crystal & case & functional & remark & result \\
\hline
pristine (100) surface of TiN & reaction Ru(acac)2(CO)2 → C12H13O6Ru* + H* (by C-H scission, with the H going to the surface's N; Ru(acac)2(CO)2 = bis(acetylacetonato)dicarbonylruthenium) at a full inhibitor layer of butanethiol (bound by BuSH → C4H9S* + ½ H2; 5.6 per nm²), lateral cell area: 1.78 nm² & rev-vdW-DF2//r2SCAN+rVV10 & not checked against measurements; from a constrained structure, not a true saddle; the inhibitors move aside, over an unknown barrier; the reference layer relaxed to a lower form & E$_{TS}$ relative to the separated reactants 5.21 eV; activation barrier relative to the adsorbed state 5.61 eV; transition-state destabilization by the inhibitor (positive if raised), inhibited minus uninhibited surface at their respective best sites 6.74 eV \\
w-CoO(0001) with a bridging OH density of 5.7 × 10¹⁴ cm⁻² (Co native oxide model) & reaction Ru(EtCp)2 → C14H17Ru* + H* (by C-H scission, and then H2O leaves to the gas; Ru(EtCp)2 = bis(ethylcyclopentadienyl)ruthenium) at a full inhibitor layer of (dimethylamino)trimethylsilane (bound by SiMe3(NMe2) + H* → SiC3H9* + C2H7N; 2.8 per nm²), less one molecule per cell,, lateral cell area: 1.40 nm² & HSE06-D3(BJ)//r2SCAN+rVV10 & not checked against measurements & E$_{TS}$ relative to the separated reactants -0.15 eV; activation barrier relative to the adsorbed state 0.91 eV; transition-state destabilization by the inhibitor (positive if raised), inhibited minus uninhibited surface at their respective best sites -0.29 eV; reaction energy from the separated reactants to the adsorbed products -0.31 eV; reaction energy including product desorption, relative to the separated reactants 0.33 eV \\
amorphous MoO$_{3}$ with 4.1 OH/nm² (model of the native oxide on Mo) & reaction [C5H4N]H* + HfCl4 → [C5H4N]HfCl3* + HCl at a full inhibitor layer of pyridine (bound by pyridine → C5H4N* + H*; 2.0 per nm²), lateral cell area: 1.46 nm² & optB88-vdW//r2SCAN+rVV10 & not checked against measurements; from a constrained structure, not a true saddle; one patch of a glass that a learned potential made & E$_{TS}$ relative to the separated reactants -0.01 eV \\
clean Ru(0001) & reaction Cu(hfac)2 → Cu(hfac)* + hfac* (Cu(hfac)2 = bis(hexafluoroacetylacetonato)copper), lateral cell area: 1.57 nm² & r2SCAN+rVV10 & this method missed its lab check on barriers; a higher saddle may lie on the way; an unconfirmed saddle & E$_{TS}$ relative to the separated reactants -4.52 eV \\
bare Cu(111) & reaction RuO4 → RuO4* (between the inhibitors) at a full inhibitor layer of butyltrihydroxysilane (bound by Si(nBu)(OH)3 → SiC4H11O3* + ½ H2; 5.4 per nm²), less one molecule per cell,, 1.48 nm² cell & optB88-vdW//r2SCAN+rVV10 & not checked against measurements; the inhibitors move aside, over an unknown barrier; the reference layer relaxed to a lower form; the top may be a constrained point on the way into the layer & E$_{TS}$ relative to the separated reactants -0.15 eV; activation barrier relative to the adsorbed state 0.73 eV \\
amorphous Si3N4 with 4.3 F and 4.3 NH per nm² & reaction Ru(EtCp)2 → Ru(EtCp)* + EtCp* (opening one of the surface's Si-N bonds; Ru(EtCp)2 = bis(ethylcyclopentadienyl)ruthenium), 1.16 nm² cell & ωB97M-V//r2SCAN+rVV10 & r2SCAN+rVV10 missed its lab check on barriers; its edge-sharing tetrahedra may be unusually reactive; one patch of a glass that a learned potential made; the slab has a lower form & E$_{TS}$ relative to the separated reactants 2.17 eV \\
Si0.5Ge0.5(100), with OH on each dimer's Si and H on its Ge, on alternate sides of the row & reaction Ru(tmm)(CO)3 → Ru(tmm)(CO)2* + CO (Ru(tmm)(CO)3 = tricarbonyl(trimethylenemethane)ruthenium) at a full inhibitor layer of (dimethylamino)trimethylsilane (bound by SiMe3(NMe2) + H* → SiC3H9* + C2H7N; 3.3 per nm²), less one molecule per cell,, 1.22 nm² cell & optB88-vdW//r2SCAN+rVV10 & not checked against measurements; a spectator ligand has slipped on or left its metal; from a constrained structure, not a true saddle; one random arrangement of the alloy; the constraint may raise the top; the true top may be higher & E$_{TS}$ relative to the separated reactants 1.23 eV; activation barrier relative to the adsorbed state 1.97 eV; transition-state destabilization by the inhibitor (positive if raised), inhibited minus uninhibited surface at their respective best sites 0.36 eV \\
bare tetragonal W2N(001), of the β-Mo2N type & reaction Ru(tmm)(CO)3 → Ru(tmm)(CO)2* + CO* (Ru(tmm)(CO)3 = tricarbonyl(trimethylenemethane)ruthenium), 1.46 nm² cell & RPBE//r2SCAN+rVV10 & r2SCAN+rVV10 missed its lab check on barriers; an unconfirmed saddle; its electronic state is in doubt; the saddle may be that of another motion; the slab has a lower form & E$_{TS}$ relative to the separated reactants -0.65 eV \\
model Ru native oxide: disordered RuO$_{2}$ overlayer on Ru(0001), 3.8 OH per nm² & reaction O-H* + Hf(NMe2)4 → O-Hf(NMe2)3* + HNMe2 (Hf(NMe2)4 = tetrakis(dimethylamido)hafnium) at a full inhibitor layer of 3-hexyne (bound by hexyne → C6H10*; 0.6 per nm²), lateral cell area: 1.57 nm² & r2SCAN+rVV10 & not checked against measurements; an unconfirmed saddle; one patch of a glass that a learned potential made & E$_{TS}$ relative to the separated reactants -2.67 eV; activation barrier relative to the adsorbed state 0.58 eV; transition-state destabilization by the inhibitor (positive if raised), inhibited minus uninhibited surface at their respective best sites 0.66 eV \\
clean W(110) & reaction MoOF4 → MoF4* + O* at a full inhibitor layer of butanethiol (bound by BuSH → C4H9S* + ½ H2; 6.1 per nm²), lateral cell area: 1.48 nm² & r2SCAN+rVV10 & not checked against measurements; from a constrained structure, not a true saddle; the inhibitors move aside, over an unknown barrier; the top may be a constrained point on the way into the layer & E$_{TS}$ relative to the separated reactants 0.32 eV; transition-state destabilization by the inhibitor (positive if raised), inhibited minus uninhibited surface at their respective best sites 4.59 eV \\
2×1 reconstruction of Si(100) with one NH$_{2}$ and one H coadsorbed on each dimer and NH$_{2}$ at the same end of every dimer in a row & reaction N-H* + Hf(NMe2)4 → N-Hf(NMe2)3* + HNMe2 (Hf(NMe2)4 = tetrakis(dimethylamido)hafnium) at a full inhibitor layer of butanethiol (bound by BuSH + NH2* → C4H9S* + NH3; 3.4 per nm²), less one molecule per cell,, lateral cell area: 1.18 nm² & rev-vdW-DF2//r2SCAN+rVV10 & not checked against measurements; an unconfirmed saddle & E$_{TS}$ relative to the separated reactants 0.20 eV; activation barrier relative to the adsorbed state 0.96 eV \\
a-SiO$_{2}$ with a surface OH coverage of 4.1 per nm² & reaction O-H* + Ru(EtCp)(NC4H4) → O-Ru(EtCp)* + pyrrole (Ru(EtCp)(NC4H4) = (ethylcyclopentadienyl)(pyrrolyl)ruthenium) at a full inhibitor layer of (dimethylamino)trimethylsilane (bound by SiMe3(NMe2) + H* → SiC3H9* + C2H7N; 2.8 per nm²), less one molecule per cell,, lateral cell area: 1.45 nm² & optB88-vdW//r2SCAN+rVV10 & not checked against measurements; from a constrained structure, not a true saddle; one patch of a glass that a learned potential made; the slab has a lower form; the top may be a constrained point on the way into the layer & E$_{TS}$ relative to the separated reactants 0.04 eV; activation barrier relative to the adsorbed state 1.01 eV; transition-state destabilization by the inhibitor (positive if raised), inhibited minus uninhibited surface at their respective best sites 0.82 eV \\
clean Co(0001) & reaction CoCp2 → C10H9Co* + H* (by C-H scission; CoCp2 = bis(cyclopentadienyl)cobalt) at a full inhibitor layer of butanethiol (bound by BuSH → C4H9S* + ½ H2; 6.1 per nm²), less one molecule per cell,, lateral cell area: 1.47 nm² & r2SCAN+rVV10 & not checked against measurements; a higher saddle may lie on the way; an unconfirmed saddle & E$_{TS}$ relative to the separated reactants 0.81 eV; activation barrier relative to the adsorbed state 1.34 eV; transition-state destabilization by the inhibitor (positive if raised), inhibited minus uninhibited surface at their respective best sites 1.81 eV \\
hydroxylated rutile SnO$_{2}$(110) (4.7 terminal and 4.7 bridging OH per nm²) & reaction O-H* + HfCp(NMe2)3 → O-Hf(NMe2)3* + CpH (with further changes of bonds; HfCp(NMe2)3 = (cyclopentadienyl)tris(dimethylamido)hafnium), lateral cell area: 1.29 nm² & rev-vdW-DF2//r2SCAN+rVV10 & r2SCAN+rVV10 missed its lab check on barriers; a higher saddle may lie on the way; a lower path may exist; sensitive to the slab's thickness & E$_{TS}$ relative to the separated reactants 0.23 eV \\
hydroxylated hexagonal La$_{2}$O$_{3}$(0001) (10.0 OH/nm²) & reaction O-H* + MoCl5 → O-MoCl4* + HCl at a full inhibitor layer of aniline (bound by aniline + OH* → C6H6N* + H2O; 3.3 per nm²), less one molecule per cell,, lateral cell area: 1.20 nm² & r2SCAN+rVV10 & not checked against measurements; from a constrained structure, not a true saddle; the slab has a lower form; the surface has many forms, and lower ones may exist; the true top may be higher & E$_{TS}$ relative to the separated reactants -1.88 eV; transition-state destabilization by the inhibitor (positive if raised), inhibited minus uninhibited surface at their respective best sites 1.79 eV \\
AlN(0001), with NH2 on three in four of the top Al atoms and NH3 on the rest, carrying the product of N-H* + MoO2(acac)2 → N-MoO(OH)(acac)2* & reaction MoO(OH)(acac)2* + H2 → MoHO(acac)2* + H2O, lateral cell area: 1.00 nm² & rev-vdW-DF2//r2SCAN+rVV10 & not checked against measurements; the polar slab has an unscreened field; the precursor's own reaction is doubtful; the reference surface relaxed to a lower form & E$_{TS}$ relative to the separated reactants 1.66 eV; reaction energy from the separated reactants to the adsorbed products 0.22 eV; reaction energy including product desorption, relative to the separated reactants 0.78 eV; E$_{des}$ of the gaseous product 0.56 eV \\
a-Al$_{2}$O$_{3}$ with a surface OH coverage of 7.2 per nm² & reaction Si2H6 → SiH2(SiH3)* + H* (with one of the surface's OH pulled off it and onto the Si, so that the unit has no bond to the surface), lateral cell area: 1.11 nm² & HSE06-D3(BJ)//r2SCAN+rVV10 & r2SCAN+rVV10 missed its lab check on barriers; a lower path may exist; one patch of a glass that a learned potential made; the saddle may be that of another motion; the slab has a lower form & E$_{TS}$ relative to the separated reactants 0.68 eV \\
HfO$_{2}$($\bar{1}$11) (monoclinic, hydroxylated, terminal OH 2.3/nm², bridging OH 2.3/nm²) & reaction [C6H6N]* + HfCl4 → Cl* + [C6H6N]HfCl3 at a full inhibitor layer of aniline (bound by aniline + OH* → C6H6N* + H2O; 4.6 per nm²), lateral cell area: 1.31 nm² & ωB97M-V//r2SCAN+rVV10 & not checked against measurements; a higher saddle may lie on the way; an unconfirmed saddle & E$_{TS}$ relative to the separated reactants 2.08 eV; activation barrier relative to the adsorbed state 2.52 eV \\
clean Ta(110) & reaction RuO4 → Ru* + O* + O* + O* + O* (in which further bonds part too), lateral cell area: 1.23 nm² & RPBE//r2SCAN+rVV10 & r2SCAN+rVV10 missed its lab check on barriers; a higher saddle may lie on the way; a structure isn't fully relaxed; other bonds change too & E$_{TS}$ relative to the separated reactants -10.86 eV; largest step barrier relative to a minimum on the path -0.02 eV \\
clean Mo(110) & reaction MoO2Cl2 → MoO2Cl2* (between the inhibitors) at a full inhibitor layer of octylphosphonic acid (bound by OctPO3H2 → PC8H18O3* + ½ H2; 5.9 per nm²), less one molecule per cell,, lateral cell area: 1.54 nm² & optB88-vdW//r2SCAN+rVV10 & not checked against measurements; the reference layer relaxed to a lower form; the top may be a constrained point on the way into the layer & E$_{TS}$ relative to the separated reactants 0.46 eV; activation barrier relative to the adsorbed state 1.44 eV \\
Cu$_{2}$O(100) with a bridging OH density of 5.6 nm⁻², as a model of the native oxide on Cu & reaction Ru(EtCp)2 → C14H17Ru* + H* (by C-H scission, and then H2O leaves to the gas; Ru(EtCp)2 = bis(ethylcyclopentadienyl)ruthenium) at a full inhibitor layer of 3-hexyne (bound by hexyne + H* → C6H11*; 2.8 per nm²), lateral cell area: 1.43 nm² & r2SCAN+rVV10 & not checked against measurements; from a constrained structure, not a true saddle; the highest top is that of the by-product's leaving & E$_{TS}$ relative to the separated reactants 1.79 eV; activation barrier relative to the adsorbed state 2.57 eV; energy of an earlier top, at which the bonds change (relative to the separated reactants) 1.47 eV \\
distorted bare cubic TaN(100) surface & reaction Ru(dmbd)(CO)3 → C9H9O3Ru* + H* (by C-H scission, on the surface's metal atoms; Ru(dmbd)(CO)3 = tricarbonyl(2,3-dimethylbutadiene)ruthenium), lateral cell area: 1.54 nm² & r2SCAN+rVV10 & this method missed its lab check on barriers; a structure isn't fully relaxed; other bonds change too; the ideal slab's distortion is peculiar to this cell & E$_{TS}$ relative to the separated reactants -2.21 eV \\